Computed values

With DFT-PBEsol, we obtain for a (11-20) slab of gold tin arsenide (AuSnAs) [P3m1, No. 156] (film 9.8 angstroms in thickness) a density of states within about 0.2 eV of the Fermi level of 0.561 states/eV per atom.
Calculations on a neutral rhodium vacancy in rhodium tin antimonide (Rh6SnSb) [Fm-3m, No. 225] (32-atom supercell, referenced to the pure elements) with MACE-MPA-0 (machine-learned potential) yield a formation energy of 1.2 eV.
Calculations on a (10-10) slab of magnesium zirconium antimonide (MgZrSb2) [P-3m1, No. 164] (film 7.1 angstroms in thickness) with DFT-HSE06 yield a computed band gap of 0.2 eV.
With rMS-RPBEl, we obtain for a (110) slab of Mg5Zr4 intermetallic [I4/mmm, No. 139] (film 13.9 angstroms in thickness) a density of states within about 0.2 eV of the Fermi level of 1.183 states/eV per atom.
With DFT-r2SCAN, we obtain for a (001) slab of Nb6Mo5Rh intermetallic [Immm, No. 71] (film 20.3 angstroms in thickness) a mean distance to the nearest neighbour of 2.743 Å, a distance between the film's outermost nuclei of 18.09 Å and a shortest distance between two atoms of 2.695 Å.
With DFT-r2SCAN, we obtain for a substitutional germanium impurity at the bismuth site (9-fold site) in Sr2Bi3 intermetallic [C2/m, No. 12] (on 1 of 15 sublattice sites) a density of states within about 0.4 eV of the Fermi level of 0.377 states/eV per atom.
Calculations on a (100) slab of Mg8Bi intermetallic [I4/mmm, No. 139] (film 4.9 angstroms in thickness) with DFT-r2SCAN yield a surface energy of 0.8 J/m².
Calculations on the (11-20) Hf2TaC2N surface [P3m1, No. 156] (film 9.6 angstroms in thickness) with optB88-vdW (remark: doubtful: it includes the strain energy of another functional's geometry) yield a surface energy of 3.5 J/m².
Calculations on Ni substituting for V in AlB2-type VB2 [P6/mmm] (1 in 8) with DFT-r2SCAN yield a lattice constant a of 2.985 Å, a lattice constant c of 3.031 Å, a mean distance from the doped site to its 12 nearest neighbours of 2.335 Å and a change in volume per atom of 0.786 %.
Calculations on the (010) Y6P5As surface [C2/m, No. 12] (film 6.0 angstroms in thickness) with PET-OMAD-S (machine-learned potential) yield a surface energy of 1.7 J/m².
With vdW-DF2, we obtain for a substitutional phosphorus impurity at the oxygen site (site 7 of 7) in CsHS2O7 [P-1, No. 2] (on 1 of 28 sublattice sites) (remark: doubtful: it includes the strain energy of another functional's geometry) a substitution energy of 3.1 eV.
With mBEEF, we obtain for a 2D form of Hf2ZrS4Se2 an ionization potential of 6.7 eV.
With r2SCAN+D3(BJ), we obtain for the (110) ScMoO4F surface [C2/m, No. 12] (film 10.5 angstroms in thickness) a surface energy of 0.7 J/m².
Calculations on a (10-11) slab of NiCu8Ga6 intermetallic [R-3, No. 148] (film 11.0 angstroms in thickness) with DFT-PBEsol yield a work function of 4.6 eV.
With DFT-r2SCAN, we obtain for a (11-20) slab of CaPdCuGa intermetallic [R3m, No. 160] (film 12.8 angstroms in thickness) a work function of 3.9 eV.
With DFT (LDA), we obtain for ScNbPd6 intermetallic [P4/mmm, No. 123] a density of states within about 0.4 eV of the Fermi level of 0.493 states/eV per atom.
With DFT-r2SCAN, we obtain for Sr2NiAuAl4 intermetallic [Pm, No. 6] a lattice constant a of 4.166 Å, a lattice constant b of 7.310 Å, a lattice constant c of 6.153 Å, a density of 5.072 g/cm³, a mean distance to the nearest neighbour of 2.643 Å and a mean distance from Au to its 6 nearest neighbours of 2.614 Å.
Calculations on a 2D form of CaTlTeI with PBEsol+D3(BJ) (remark: doubtful) yield an ionization potential of 6.0 eV.
With vdW-DF3-opt2, we obtain for niobium nickel phosphide (Nb4NiP) [P4/mcc, No. 124] a density of states within about 0.4 eV of the Fermi level of 0.861 states/eV per atom.
Calculations on SnSi8C [Cm, No. 8] with rVV10 (remark: doubtful: it includes the strain energy of another functional's geometry) yield a formation energy of 0.2 eV per atom.
Calculations on Co6BSn2 [Fm-3m, No. 225] with PBEsol+DMFT yield a largest lasting moment of a d shell in the paramagnet of 0.334 μB, a largest instantaneous moment of a d shell of 1.442 μB and a mass enhancement of the quasiparticles of 1.676.
Calculations on a (101) slab of TaPd5Al4 intermetallic [P4/mmm, No. 123] (film 8.7 angstroms in thickness) with PET-OMat-S (machine-learned potential) yield a surface energy of 1.6 J/m².
Calculations on a neutral scandium vacancy (6-fold site) in Sc3Fe4Ge2Si2 [Immm, No. 71] (33-atom supercell, referenced to the pure elements) with DFT-PBEsol (remark: not the ground state) yield a formation energy of 3.8 eV.
Calculations on cesium nickel fluoride (CsNi2F6) [I4_1/amd, No. 141] with HSE12s yield a largest spin moment on one atom of 1.513 μB.
With PET-OMat-S (machine-learned potential), we obtain for Nb16CuPt [Cmmm] a transverse speed of sound in a polycrystal of 2.002 km/s and an elastic Debye temperature of 258.2 K.
With rev-vdW-DF2, we obtain for a (10-10) slab of LaScCu4 intermetallic [P6/mmm, No. 191] (film 7.3 angstroms in thickness) a density of states within about 0.2 eV of the Fermi level of 0.795 states/eV per atom.
Calculations on a (110) slab of Mo5Ag intermetallic [C2/m, No. 12] (film 7.7 angstroms in thickness) with DFT (LDA) yield a density of states within about 0.2 eV of the Fermi level of 0.877 states/eV per atom.
With DFT-PBEsol, we obtain for neutral antisite indium on the nickel sublattice in Zr2RhNiCu2In2 [P-4m2, No. 115] (32-atom supercell) a density of states within about 0.4 eV of the Fermi level of 0.479 states/eV per atom.
With r2SCAN+rVV10, we obtain for a (001) slab of barium scandium oxide (Ba2ScO4) [I4/mmm, No. 139] (film 13.2 angstroms in thickness) a computed band gap of 0.0 eV.
Calculations on lithium barium calcium phosphide (Li2BaCaP2) [P-3m1, No. 164] with DD-r2SCANH yield a computed widest gap near the Fermi level of 1.691 eV and a computed gap between filled and empty levels of 1.691 eV.
With DFT-PBEsol, we obtain for the (010) surface of Ba2N2At [C2/c] (6.6 Å film) a surface energy of 0.4 J/m².
Calculations on Ag substituting for V in VPd3 [Pm-3m] (1 in 8) with PET-OMat-S (machine-learned potential) yield a substitution energy of 0.3 eV.